Calculated properties

CoAsS in Pmn21 / WC / near-Fermi-level density of states (DOS, window half-width ≈ 0.4 eV): 0.148 states/eV per atom
Sc7BCl12 in R-3, Ti substituting for Sc (next to 6 Cl), 1 in 14 / r2SCAN+D3(BJ)-ATM / maximum site-projected spin moment: 1.674 Bohr magnetons
Mg$_3$Ag$_{12}$Al in P4/mmm, #123, neutral Mg vacancy (site 2 of 2), supercell size: 32 atoms, reference: pure elements / DFT-PBEsol / defect formation energy: 1.62 eV
Pb$_3$SnSe$_3$Te in P4mm, #99, (110) slab, 6.3 Å thin film / DFT-r2SCAN / calculated direct band gap: 1.039 eV
GaGeO$_3$ in P$\bar{3}$1m, #162 / DFT-r2SCAN / ΔH$_f$: -1.85 eV atom⁻¹
Ba2SrAlO in P4/mmm / r2SCAN+rVV10 (remark: doubtful: the cell and its end members may not have kept one structure) / Ba$_3$AlO–Sr$_3$AlO mixing energy (Pm$\bar{3}$m endmembers as reference): 8.615 meV atom⁻¹
A15 Nb$_3$Ir, Ni replacing Ir, 1 of 8 replaced / DFT-HSE06 / near-Fermi-level density of states (DOS, window half-width ≈ 0.4 eV): 0.540 states/eV per atom
Ag2SnSiTe4 in Fmm2, Au substituting for Sn, 1 in 4 / DFT-r2SCAN / a-axis lattice constant: 8.561 Å / unit-cell edge length b: 9.897 Å / cell parameter along the c axis: 12.03 Å / mean distance between the dopant and its 4 nearest neighbours: 2.904 Å / ΔV/V (per-atom volumes): -0.553 %
In$_3$Ga$_4$P$_7$ in R3m, #160 / GFN1-xTB (tight binding) / c$_{44}$: 28.87 GPa / Hill-averaged Poisson ratio: 0.300 / empirical-model Hv: 4.936 GPa
In$_3$SbSe$_2$ in I4/mmm, #139, neutral Se interstitial, supercell size: 30 atoms, reference: pure elements / SOGGA (remark: doubtful: it includes the strain energy of another functional's geometry) / defect formation energy: 0.99 eV
Hf$_9$TiN$_4$ in P1, #1, two widely spaced dopants / DFT-HSE06 / near-Fermi-level density of states (DOS, window half-width ≈ 0.4 eV): 0.400 states/eV per atom
HfZrCS in P$\bar{3}$m1, #164, Br replacing S, 1 of 8 replaced / DFT-HSE06 / substitution energy: 2.52 eV
HfZr$_2$TiS$_8$ in Pm, #6, nanosheet, 2-layer / HSE06+D3 / calculated band gap: 1.53 eV
Mo$_4$SSe$_2$Te$_5$ in Cm, #8, Br replacing Se (site 2 of 2), 1 of 4 replaced / r2SCAN+rVV10 / a-axis lattice constant: 28.27 Å / unit-cell edge length b: 3.441 Å / cell parameter along the c axis: 5.955 Å / mean distance between the dopant and its 3 nearest neighbours: 2.648 Å / ΔV/V (per-atom volumes): 0.501 %
anticotunnite Mg$_2$Si, Sb replacing Si, 1 of 16 replaced / MS-PBEl / near-Fermi-level density of states (DOS, window half-width ≈ 0.4 eV): 0.164 states/eV per atom
TlIn$_4$I$_5$ in R$\bar{3}$m, #166, neutral I vacancy (site 3 of 3), supercell size: 30 atoms, reference: pure elements / DFT-HSE06 (remark: doubtful: it includes the strain energy of another functional's geometry) / defect formation energy: 2.79 eV